According to r2SCAN+rVV10, Co₂VSiGe (space group Cmcm) has an average DOS within approximately ±0.4 eV of the Fermi level of 0.837 states/eV per atom, a spin polarisation near the Fermi level of 6.94 % and a largest on-site spin moment of 2.079 μ_B. According to HSEsol, Hf_Ta (next to 4 Ga, 8 Ta and 3 Zr) in ZrTa₃Ga₂ (space group Fmm2) (1 out of 18) has an average DOS within approximately ±0.4 eV of the Fermi level of 0.353 states/eV per atom. At the optB88-vdW level, P_N in Nb₈CN₄ (space group P4/mmm) (with 25% phosphorus) shows an average DOS within approximately ±0.4 eV of the Fermi level of 0.693 states/eV per atom. According to HSE06, VPt₁₄Zn (space group P4/mmm) has an average DOS within approximately ±0.4 eV of the Fermi level of 0.782 states/eV per atom. At the OFR2 level, neutral Sc_Zr in MgScZr (space group P4/nmm) (24-atom supercell) shows an average DOS within approximately ±0.4 eV of the Fermi level of 0.983 states/eV per atom. At the r²SCAN level, Cd substituting for Ni in Ba3Ni2O6 (space group I4/mmm) (1 in 8) shows an average DOS within approximately ±0.4 eV of the Fermi level of 0.397 states/eV per atom, a spin polarisation near the Fermi level of 19.36 %, a cell spin magnetic moment of 10.01 μ_B and a largest on-site spin moment of 1.712 μ_B. At the OFR2 level, uranous-uranic oxide (space group P3̄1m) (remark: doubtful) shows an average DOS within approximately ±0.4 eV of the Fermi level of 0.775 states/eV per atom and a spin polarisation near the Fermi level of 68.14 %. According to MS-PBEl, neutral V_N in Sc₂InN (space group Cmcm) (32-atom supercell) has an average DOS within approximately ±0.4 eV of the Fermi level of 0.585 states/eV per atom. According to r²SCAN, Co2Cu2Ni (space group C2/m) has an average DOS within approximately ±0.4 eV of the Fermi level of 0.727 states/eV per atom, a spin polarisation near the Fermi level of -61.53 %, a Voigt–Reuss–Hill shear modulus of 64.75 GPa, an E_VRH of 174.2 GPa, a largest on-site spin moment of 1.990 μ_B and a mixing energy relative to Co₄Ni and Cu₄Ni in the I4/m structure of 95.39 meV per atom. At the TM level, Mg4La2IrCu (space group Amm2) shows an average DOS within approximately ±0.4 eV of the Fermi level of 0.603 states/eV per atom. At the r²SCAN level, Ag_Ni (4-fold site) in Y₂RuNi₃Si₄ (space group P4̄m2) (1 out of 12) shows an average DOS within approximately ±0.4 eV of the Fermi level of 0.368 states/eV per atom. According to r²SCAN, Nb₃WMo₄ (space group P4/mmm) has an average DOS within approximately ±0.4 eV of the Fermi level of 0.554 states/eV per atom. At the PBEsol level, ScPt₂Zn (space group P6₃/mmc) shows an average DOS within approximately ±0.4 eV of the Fermi level of 0.415 states/eV per atom. According to AM05, Y₂Pd₃AgAl₄ (space group P4̄m2) has an average DOS within approximately ±0.4 eV of the Fermi level of 0.611 states/eV per atom. According to r²SCAN, neutral V_Ge in MgLaPtGe₂ (space group I4̄m2) (25-atom supercell) has an average DOS within approximately ±0.4 eV of the Fermi level of 0.373 states/eV per atom. At the HSE03 level, Hg_In in Ca₂Au₃InAl₄ (space group P4̄m2) (1 out of 4) shows an average DOS within approximately ±0.4 eV of the Fermi level of 0.365 states/eV per atom.